First-principles data

Compound, System, Method, Remark, Result
SiO₂ glass of ordinary density modelled by the bond-switching method, "reaction Si-O + HCl → Si-Cl + H-O of one molecule with one Si-O bond, at one 1.62 Å bond picked as typical, with the attacked Si bonded to 4 O, and the leaving O to 2 Si at an angle of 156° to the bond", PBE0-D3(BJ) on r²SCAN+rVV10 geometries, the same calculation in r2SCAN+rVV10 missed its lab check on reaction energies; the glass is a bond-switching model; the attacked bond doesn't fully break, "energy change on reaction, starting from the free gas and the gas-free glass (negative when favoured) 1.21 eV"
otherwise clean GaAs(001)-c(4×4)β, "reaction C(CH3)3* → H* + CH2C(CH3)2(g) (β-hydride elimination; the group's β H atom goes to a surface As atom that is two bonds from its site) at the two atoms of one dimer (As-C(CH3)3 and bare As), the dimer is the middle one of its block, 1.28 nm² cell", HSE06-D3(BJ)//r²SCAN+rVV10, not checked against measurements; other bonds change too, reaction energy with products at infinite separation 1.30 eV; surface reaction energy excluding product desorption 0.84 eV; energy required to desorb the gaseous product 0.46 eV
reaction ZrBr4* + Si* → ZrBr3* + SiBr* on Si-terminated ZrSi2(021) (axes c < a < b), -, optB88-vdW//rev-vdW-DF2, this method puts whole depositions too far uphill, reaction energy at infinite separation of the adsorbed species -0.28 eV
dissociation of adsorbed Ni(CH₂CHCH₂)₂ into adsorbed Ni(CH₂CHCH₂) and CH₂CHCH₂ on Si-terminated NiSi₂(111) with 15.6 preadsorbed Ni atoms per nm², 1.15 nm² cell, RPBE//rev-vdW-DF2, this method puts whole depositions too far uphill; an adsorbed state may be short-lived, reaction energy at infinite separation of the adsorbed species -0.36 eV
Ge(001) 2×1 surface without co-adsorbates, "reaction SiH2CH3* → SiH2* + CH3* (decomposition of an adsorbed fragment; the group's CH3 moves to a surface Ge atom that is two bonds from its site, and its Si atom bonds to a surface Ge atom that is two bonds from its site) at the two atoms of one dimer (Ge-SiH2CH3 and Ge-H), 2.56 nm² cell", HSE06-D3(BJ)//r²SCAN+rVV10, not checked against measurements; the reference surface relaxed to a lower form, "reaction energy to the product, at the best site found 0.03 eV"
elementary step HCOOH* → HCOO* + H* over Ru(10-15) in the presence of 1.8 adsorbed PhEt molecules per nm², "1.69 nm² cell, PhEt: ethylbenzene", r²SCAN+rVV10//rev-vdW-DF2, not checked against measurements; an adsorbed state may be short-lived, reaction energy at infinite separation of the adsorbed species -1.64 eV
splitting of surface-bound N₂O into surface-bound NO and N on the iridium (111) surface already carrying 1.9 cyclopentadienyl ligands per square nanometer, 1.61 nm² cell, optB88-vdW//rev-vdW-DF2, not checked against measurements; the layer rearranges into a lower form than its reference; the layer has a lower arrangement that the search missed, reaction energy at infinite separation of the adsorbed species -0.96 eV
HCHO* → CH₂* + O* over Mo(110) carrying 1.1 PhMe/nm², 1.75 nm² cell, r²SCAN+rVV10//rev-vdW-DF2, not checked against measurements, reaction energy at infinite separation of the adsorbed species -1.66 eV
the reaction SiI2OC(CH3)(CHC(CH3)(O))* → SiIOC(CH3)(CHC(CH3)(O))* + I* on Ni/Si-terminated NiSi(010) (axes b < a < c), -, optB88-vdW//rev-vdW-DF2, not checked against measurements, reaction energy at infinite separation of the adsorbed species -0.68 eV
SrTiO₃ in the amorphous state, "reaction Ti-O + H2 → Ti-H + H-O of one molecule with one Ti-O bond, at one 1.74 Å bond picked as typical, with the attacked Ti bonded to 5 O, and the leaving O to 1 Ti and 3 Sr at angles of 111°, 127° and 142° to the bond", r²SCAN+rVV10, this method missed its lab check on reaction energies; a learned potential made the glass; other bonds change too; the search is unsure in glasses with a metal; reducing the cations instead may be far more favourable; the attacked bond doesn't fully break, "energy change on reaction, starting from the free gas and the gas-free glass (negative when favoured) 0.74 eV"
Ga₂O₃ in the amorphous state, "reaction Ga-O + HF → Ga-F + H-O of one molecule with one Ga-O bond, at one 2.01 Å bond picked as typical, with the attacked Ga bonded to 6 O, and the leaving O to 3 Ga at angles of 107° and 131° to the bond", r²SCAN on r²SCAN+rVV10 geometries, the same calculation in r2SCAN+rVV10 missed its lab check on reaction energies; a learned potential made the glass; other bonds change too; the search is unsure in glasses with a metal; the molecule falls apart with no barrier; the attacked bond doesn't fully break, "energy change on reaction, starting from the free gas and the gas-free glass (negative when favoured) -0.24 eV"
reaction Cu(iPr-amd)* → Cu* + iPr-amd* on Al/Cu-terminated θ-CuAl2(101), "iPr-amd: N,N'-diisopropylacetamidinate", rev-vdW-DF2, this method puts whole depositions too far uphill, reaction energy at infinite separation of the adsorbed species 0.00 eV